Task: estimate the r2SCAN result for Co3NiAlSi3 [P1].
Answer: E_form -0.5 eV per atom

Q: What does r2SCAN give for RuTaTe4 [Pmn21]?
A: The E_form is -0.4 eV per atom.

Task: estimate the r2SCAN+rVV10 result for CsHS4 [P1].
Answer: E_form -0.5 eV per atom

Q: What does r2SCAN give for Hf5In5Ru8 [Cmmm]?
A: The E_form is -0.5 eV per atom.

Q: What does r2SCAN+rVV10 give for Be4CdTe5 [Pmn21]?
A: The E_form is -0.4 eV per atom.

Task: estimate the r2SCAN result for Co8Mn [I4/mmm].
Answer: E_form 0.0 eV per atom

Q: What does r2SCAN give for Mg4Ti15ReN20 [P2/m]?
A: The E_form is -1.7 eV per atom.

Task: estimate the r2SCAN result for B2Pd3 [Pbcn] (spin polarisation off).
Answer: E_form -0.1 eV per atom

Q: What does r2SCAN give for Ba2H2O4SrZr [P21/c]?
A: The E_form is -2.5 eV per atom.

Task: estimate the r2SCAN result for AuPS [Pnma].
Answer: E_form -0.1 eV per atom

Task: estimate the r2SCAN result for AlTaW2 [P4/nmm].
Answer: E_form 0.0 eV per atom

Q: What does r2SCAN+rVV10 give for CdKNaTe2 [Pnma]?
A: The E_form is -1.0 eV per atom.